DFT results

BaCuSn [No. 187] | DFT (PBEsol) (remark: without LO-TO splitting) | highest zone-center phonon 188 cm⁻¹
HfTi₂InB [No. 123] | AM05 (remark: without LO-TO splitting) | highest zone-center phonon 687 cm⁻¹